Q: What does mBEEF give for Zn-site Pb (Pb$_{\mathrm{Zn}}$) (site 1 of 2) in 4H-SZn (1 in 16) (remark: doubtful: it includes the strain energy of another functional's geometry)?
A: The ΔE$_{sub}$ is 2.15 eV.

Q: What does rVV10 give for TlAu$_{3}$O$_{6}$ (thallium gold oxide) [C2/m]?
A: The electron band mass is 1.67 m_0.

Q: What does LDA give for GeI$_{3}$In [Cmcm] (remark: doubtful)?
A: The electron band mass is 0.31 m_0.

Q: What does optB86b-vdW give for a (111) slab of intermetallic Mg$_{3}$Ga [Pm$\bar{3}$m] (12.4 Å film) (remark: doubtful: it includes the strain energy of another functional's geometry)?
A: The specific surface energy is 0.68 J/m².

Q: What does LDA give for a freestanding sheet of V$_{2}$Te$_{3}$ (vanadium telluride) [C2/m] (2 layers)?
A: The work function Φ is 4.84 eV.

Task: estimate the HSE06 result for Hg-site Fe (Fe$_{\mathrm{Hg}}$) in cinnabar HgTe (1 in 12).
Answer: lattice parameter c 10.38 Å, doped-site bond distance d$_{avg}$, averaged over the 2 nearest neighbours 2.707 Å and per-atom volume change ΔV/V$_{0}$ -2.375 %

Task: estimate the SCAN result for YScGa$_{2}$O$_{6}$ (yttrium scandium gallium oxide) [P$\bar{3}$] (remark: doubtful: it includes the strain energy of another functional's geometry).
Answer: YGaO$_{3}$–ScGaO$_{3}$ mixing energy (P63cm endmembers as reference) -1.945 meV atom⁻¹

Q: What does r2SCAN give for the (110) surface of Sc3Au2Cu [P4/mmm] (4.7 Å film)?
A: The theoretical E$_{gap}$ is 0.00 eV.